{"formula": "H-terminated Si(111) (one H per surface Si atom)", "case": "etch step (*Si)3Si(OH) + H2O(g) → (*Si)2Si(OH)2 + *SiH (H2O breaking the Si-Si back bond), lateral cell size: 1.15 nm²", "xc": "rev-vdW-DF2//r2SCAN+rVV10", "remark": "not checked against measurements", "energy of adsorption before reaction (negative = favourable) [eV]": -0.44, "energy of the product state with respect to the non-interacting reactants [eV]": -0.10}